DFT results

HSE06 + Boltzmann transport with a constant relaxation time gives LaMg$_{2}$Pd [Cmcm, orthorhombic] (structure optimized with r2SCAN, axes chosen so that b > c > a) (remark: the same calculation in r2SCAN missed its lab check on Hall coefficients for a constant mean free path; the mean Hall coefficient's sign depends on the scattering that is assumed; so anisotropic that a polycrystal's value can lie far from the mean) an ordinary Hall coefficient R$_{0}$ at 295 K in a weak field parallel to a (negative for electron-like carriers) of 4.22 ×10⁻¹⁰ m³/C, an ordinary Hall effect (OHE) coefficient in a weak b-axis magnetic field at 295 K (negative for electrons) of -4.62 ×10⁻¹⁰ m³/C, an ordinary Hall coefficient R$_{0}$ in the low-field limit (T = 295 K, H ∥ c, negative for electrons) of -9.81 ×10⁻¹⁰ m³/C and a direction-averaged ordinary low-field Hall coefficient R$_{H}$ at 295 K (negative for electrons) of -3.41 ×10⁻¹⁰ m³/C.
rev-vdW-DF2 predicts that Cl atom transfer from adsorbed TaCl$_{3}$ to the Al-terminated Al$_{3}$Ta(110) surface, leaving TaCl$_{2}$* has a Ta–Cl distance in the transition state, breaking bond of 3.59 Å, a ν‡ (magnitude of the imaginary frequency, fixed slab) of 70 1/cm, a total net Bader charge of the adsorbed species in the TS geometry of -1.58 e and a ZPE(TS) − ZPE(reactant state) of -0.01 eV.
r2SCAN gives an O atom (neighbours Ga at 1.83 Å (which has 4 O), Ga at 1.88 Å (4 O), Zn at 1.97 Å (4 O); 2.42 Å from the defect) at interstitial H (charge 0; as H on metal; nearest metals Zn at 1.7 Å, Zn at 2.7 Å, Zn at 2.8 Å, Ga at 2.9 Å and Zn at 3.0 Å) in InGaZnO$_{4}$ in the amorphous phase (remark: a learned potential made the glass; this form is never the stable one in HSE06) a local s spin magnetization inside the PAW sphere of 0.008 electrons and a p-orbital spin population in the atom's PAW sphere of 0.079 electrons.
r2SCAN+rVV10 predicts that antipolar orthorhombic (Pbca) HfO2 with Sn on 18.8% of the cation sites (stress-free, one quasi-random Hf26Sn6O64 cell) has a cell volume normalised by the number of cation sites of 32.83 Å3.
PW6B95-D3(BJ)//ωB97X-D3(BJ) predicts that the gas-phase ligand exchange Si(CH3)3(N(CH3)2) + AlCl3 → SiCl(CH3)2(N(CH3)2) + Al(CH3)Cl2 (remark: not checked against measurements) has an enthalpy change of the reaction at 298 K of 14.4 kJ/mol.
HSE06 on r2SCAN+rVV10 geometries predicts that a free-standing (001) film of 6 cation layers cut from polar orthorhombic (Pca21) ZrO2 (polar axis c, with 3 H2O taken up on each face and 1 × (H⁺ taken off on the positive face and H⁺ added on the negative face) per 27 Å² cell) (remark: this method missed its lab check; some molecules are loosely bound and turn easily; sensitive to the arrangement of H; the k-mesh can miss a band edge) has an ionization energy from the bulk VBM at the positive polar surface of 7.14 eV and an ionization energy from the bulk VBM at the negative polar surface of 6.13 eV.
RPBE on r2SCAN geometries predicts that dissolved Ag in MoN [Pnma] (rich limits set by the pure elements or spontaneous vacancies, ignoring other compounds) (remark: the same calculation in r2SCAN missed its lab check; the perfect host can distort, which makes this less sure; this route is in doubt) has an equilibrium activation energy for diffusion by the Mo vacancy mechanism, relative to its most stable site (Mo-rich limit) of 2.83 eV and an equilibrium E$_{a}$ for Mo-vacancy-assisted diffusion from the ground-state site, N-rich of 2.39 eV.
rev-vdW-DF2 predicts that the band of the Si-H stretch of SiH bonded to three Si (one mode per cell) at the reacting site after the step GeH3* → GeH* + H2(g) (at two bonded surface atoms (Si-GeH3 and Si-H)) on Si(110) with adsorbed H covering the rest of the surface (in-plane cell area of 1.3 nm²) (remark: the product may have lower forms) has an average length of the bonds undergoing the stretching vibration of 1.500 Å.
HSE06 on r2SCAN geometries gives an H atom (of a hydroxyl; nearest O at 0.989 and 1.71 Å; its O has Ga at 2.01 Å (which has 5 O), Ga at 2.12 Å (6 O), In at 2.26 Å (5 O)) at interstitial H (charge +1; as a hydroxyl; nearest metals Ga at 2.4 Å, Ga at 2.5 Å, Ga at 2.6 Å, Ga at 2.6 Å and In at 2.7 Å) in amorphous phase of In-Ga-Zn-O with 1:4:1 cation stoichiometry (remark: such values missed their lab check, which had only other elements; a learned potential made the glass) an electric quadrupole coupling constant C_Q of the ²H nucleus of 0.220 MHz and an EFG asymmetry parameter η of 0.06.
r2SCAN+rVV10 gives the band of the O-H stretch of hydrogen-bonded OH bonded to two Al and Hf (one mode per cell) at the reacting site after the step O-H* + Hf(OMe)4 → O-Hf(OMe)3* + MeOH on hydroxylated α-Al$_{2}$O$_{3}$(0001) with a bridging OH density of 15.3 nm⁻² (in-plane cell area of 1.4 nm²) (remark: such values missed their lab check in r2SCAN+rVV10; the product may have lower forms) an ω$_{harm}$ of 3622 1/cm and a harmonic vibrational frequency upon H-to-D isotopic substitution of 2633 1/cm.
scalar-relativistic r2SCAN predicts that an isolated pair of neutral P and Sc atoms (lowest electronic state found, spin-unrestricted) has a N↑ − N↓ at 1 Å separation of 2, a N↑ − N↓ at 1.1 Å separation of 2, a N↑ − N↓ at 1.2 Å separation of 2, a N↑ − N↓ at 1.3 Å separation of 2, a N↑ − N↓ at 1.4 Å separation of 2 and a N↑ − N↓ at 1.5 Å separation of 2.
r2SCAN+rVV10 predicts that the Pt(001)/P4mm-BaTiO$_{3}$(001)/Pt(001) junction in short circuit (9 cation planes thick, ending in BaO, fcc Pt strained to fit the film, abrupt single-domain model, planes counted from the interface that the polarization points away from) (remark: not checked against measurements) has a DOS at the Fermi level in cation layer 7 of 0.00013 per eV per cation, a DOS at the Fermi level in cation layer 8 of 0.0066 per eV per cation and a DOS at the Fermi level in cation layer 9 of 0.019 per eV per cation.
r2SCAN predicts that Hf$_{0.25}$Zr$_{0.75}$O$_{2}$ with the monoclinic P21/c crystal structure (no applied stress, one SQS realization with cell contents Zr$_{24}$Hf$_{8}$O$_{64}$) has a minimum pseudocubic lattice parameter of 5.146 Å, an intermediate pseudocubic lattice parameter of 5.210 Å and a longest cell edge in the pseudocubic setting of 5.326 Å.
RPBE on rescaled r2SCAN geometries gives a free-standing 0.6 nm diameter [110] nanowire of TiAl [P4/mmm] (indices of the four-atom cell, 5 atoms per repeat, as Al3Ti2, 300 K, current along the wire) (remark: not checked against measurements) a ballistic conductance for a Fermi level shift of -0.2 eV of 2.27 G₀, a ballistic conductance for a Fermi level shift of -0.1 eV of 2.72 G₀, a ballistic conductance for a Fermi level shift of +0.1 eV of 3.04 G₀ and a ballistic conductance for a Fermi level shift of +0.2 eV of 2.92 G₀.
HISS gives a vacant O site near the interface of SiO$_{2}$ on both polar faces of GaN (5.8 Å inside the a-SiO$_{2}$ layer, measured from interface 1 with the Ga-face (0001) of GaN, site bonded to 2 Si atoms, with the Fermi level at the GaN VBM and the O$_{2}$ molecule as the chemical-potential reference) (remark: one site in one model; not converged with the cell's size; not checked against measurements) a defect formation energy in charge state +2 of 0.92 eV.
HSE06 gives amorphous indium gallium oxide (2:1 In:Ga) with one O replaced by N (threefold O site in the pristine host, with Ga at 1.85 Å and In at 2.07 and 2.11 Å) (remark: a learned potential made the glass; not checked against measurements, and a related check on crystals missed; a single hole may be bound too weakly; one site in one model; may include the glass's own relaxation) a transition level ε(+/0) measured down from the CBM of 1.17 eV, a transition level ε(0/−) measured down from the CBM of 0.53 eV, a transition level ε(+/0) measured from the VBM of 1.34 eV and a transition level ε(0/−) measured from the VBM of 1.99 eV.
DD-r2SCAN gives Mg on Hf's site in HfZrO4 [Pc] (net spin 1 μB at charge -1 and 0 μB at charge -2) (remark: one charge is never the lowest (negative U); from an extrapolated curve; such barriers missed their lab check, and real ones can be far lower) a non-radiative electron-capture barrier by Marcus theory, starting from charge state -1 of 2.01 eV.
PBEsol predicts that SiO$_{2}$ [P3$_{1}$21, trigonal] (α-quartz phase, tensile loading in the [10-10] direction, remaining stresses relaxed to zero) has a true stress at 27.5% tensile strain of 40.4 GPa, a true stress at 30% tensile strain of 45.1 GPa, a true stress at 32.5% tensile strain of 49.4 GPa, a true stress at 35% tensile strain of 53.8 GPa, a true stress at 37.5% tensile strain of 57.8 GPa and a true stress at 40% tensile strain of 61.5 GPa.
r2SCAN+rVV10 gives the reaction [C4H9O3P]H* + HfCl4 → [C4H9O3P]HfCl3* + HCl at a full inhibitor layer of butylphosphonic acid (bound by BuPO3H2 + OH* → PC4H10O3* + H2O; 3.3 per nm²), less one molecule per cell, on amorphous HfO$_{2}$ with 6.7 OH/nm² (A = 1.19 nm² per cell) (remark: not checked against measurements; one patch of a glass that a learned potential made; the reference layer relaxed to a lower form) an apparent barrier (transition state vs. separated reactants) of -0.93 eV, an E$_{TS}$ − E$_{IS}$, with the adsorbed state as initial state (IS) of 0.91 eV, an energy of the adsorbed products relative to the separated reactants of -1.21 eV and a ΔE, separated reactants → separated products of -0.98 eV.
r2SCAN gives the (103)[010] symmetric tilt grain boundary in C11b WSi2 (remark: not checked against measurements) a grain boundary energy per unit area of 0.89 J m⁻² and an areal excess volume of 0.03 Å.
ωB97X-D3(BJ) gives an intermediate in the gas-phase ligand metathesis ZrCl$_{4}$ + AlI$_{3}$ → ZrCl$_{3}$I + AlClI$_{2}$ (spin singlet, original and newly formed bonds coexisting) a separation of the aluminum and chlorine atoms between which the reaction forms a bond of 2.22 Å and an Al–Cl Mayer BO (bond made in the reaction) of 0.75.
r2SCAN gives an O atom (bonded to 4 In; 2.93 Å from the defect) at an O vacancy holding two H (charge 0; as two H on metals; the missing O was bonded to 3 In; nearest metals In at 2.0 Å, In at 2.4 Å, In at 2.5 Å, In at 2.6 Å and In at 3.1 Å) in amorphous phase of In-Ga-Zn-O with 5:1:6 cation stoichiometry (remark: such values missed their lab check; a learned potential made the glass; includes a lasting rearrangement of the glass; the sign means little, as η is near 1) a ¹⁷O C_Q of 1.77 MHz and an EFG asymmetry parameter η of 0.93.
r2SCAN gives the 9 non-hydroxyl O atoms (those within 4 Å of the defect) at interstitial H (charge -1; as a hydroxyl; nearest metals Zn at 2.5 Å, Zn at 2.5 Å, Zn at 2.6 Å, Ga at 2.7 Å and In at 2.8 Å) in amorphous In-Ga-Zn oxide (In:Ga:Zn = 1:1:2) (remark: not checked against measurements; a learned potential made the glass; metals trap two of the electrons, and in HSE06 such forms are almost never as stable as charge +1; includes a lasting rearrangement of the glass; without the cell's charged background, about 0.2 eV higher per unit of positive charge) a mean O 1s binding energy shift in the initial-state approximation, relative to the same atoms without the defect of -0.24 eV.
HSE06 on r2SCAN geometries gives a Ga atom (bonded to 4 O; to 5 O without the defect; 2.38 Å from the defect) at an O vacancy (charge +2; the missing O was bonded to 3 Ga; nearest metals Ga at 2.4 Å, Ga at 2.4 Å, Ga at 3.0 Å, Ga at 3.2 Å and Ga at 3.5 Å) in amorphous Ga2O3 (remark: such values missed their lab check; a learned potential made the glass; includes a lasting rearrangement of the glass; the sign means little, as η is near 1) a quadrupole interaction constant C_Q of the ⁷¹Ga nucleus of 22.7 MHz.
a mean-field microkinetic model on rev-vdW-DF2 (worse than guessing on published processes) gives thermal atomic layer deposition of Rh on Rh(111) from Rh(acac)(CO)$_{2}$ and H$_{2}$O$_{2}$, with the metal precursor dosed first (doses: 10 Pa for 2 s then 100 Pa for 10 s, with 5 s purges, acac: acetylacetonate) (remark: this model missed its lab check; the model has no sink for the precursor's carbon, so any that stays limits growth; saturation is unsure, as dense layers rebuild the surface; rests on which adsorbates are assumed to crowd each other; the precursor may go on decomposing, so the real window may end far lower; the film may be impure) an ALD window start temperature (temperature scan 50 to 400 °C) of 200 °C.
ωB97M-V//ωB97X-D3(BJ) gives the gas-phase dissociative electron attachment e⁻ + GeH3(NEt2) → GeH2(NEt2)⁻ + H (remark: not checked against measurements) a thermodynamic threshold (T = 0 K) of 1.77 eV.
ωB97M-V/SMD//B3LYP-D4 gives the first transition state in the aqueous cleavage of the Si-O bond of Si(OH)3-OH by two HF (3 further explicit waters, etchant at 1 mol/L, its parts already together, associative path; at this point: Si-F forms and H transfer) a Si-O Wiberg bond order (bond to the leaving group) of 0.75, an intrinsic atomic orbital partial charge on the central silicon atom of 1.91 e, an IAO charge on the leaving O of -0.91 e and a Wiberg bond index of the forming Si–F bond of 0.23.
DD-PBE0 on HSE06 geometries gives a gallium–nitrogen divacancy in GaN (charge +2, spin 1, about Cs symmetry, nucleus: Ga with 4 N at 1.89 to 1.98 Å, 3.29 Å from the atom with the most spin, mean of 2 alike) (remark: the isotropic part lacks core polarization) an isotropic hf interaction constant a of ⁶⁹Ga of -12.3 MHz and a Ga-69 dipolar hyperfine constant A$_{dip}$ (A∥ = A$_{iso}$ + 2A_dip) of 0.41 MHz.
LAK ΔSCF on r2SCAN geometries predicts that a metal with a share of the trapped electrons at an O vacancy holding one H (charge -1; with two electrons trapped on metals) in amorphous phase of In-Ga-Zn-O with 1:3:6 cation stoichiometry (remark: not checked against measurements; a learned potential made the glass; most sites may ionize in a larger cell; some sites include a lasting rearrangement of the glass; most sites are probably less stable than at charge +1) has a Zn 2p ΔBE spread (1σ over the 9 selected sites that are Zn) of 0.33 eV.
r2SCAN predicts that an O atom (bonded to 2 In and 2 Zn; 2.90 Å from the defect) at an O vacancy holding two H (charge 0; as two H on metals; the missing O was bonded to 4 In; nearest metals In at 2.3 Å, In at 2.6 Å, In at 2.6 Å, In at 2.8 Å and Zn at 3.0 Å) in amorphous InZnO_x (In/Zn = 1/2) (remark: such values missed their lab check; a learned potential made the glass) has a ¹⁷O C_Q of -1.93 MHz and an EFG asymmetry parameter η of 0.76.
PBEsol gives t-phase (P42/nmc) ZrO$_{2}$ with La and Y dopants on 6.25% and 6.25% of the cation sites and compensating vacancies on 3.12% of the O sublattice (no applied stress, one SQS realization with cell contents Zr$_{28}$La$_{2}$Y$_{2}$O$_{62}$) (remark: not checked against measurements) an ε$_{∞}$ (mean) of 5.43.
a collision-limit estimate on r2SCAN-D4//PBE0-D3(BJ) with Lindemann falloff gives the gas-phase reaction Al(MeCp)Cl2 → Al(MeCp)Cl + Cl (remark: not checked against measurements) a log10 of an upper bound on the rate constant in s⁻¹ at 300 °C, in 100 Pa of N$_{2}$ of -25.4.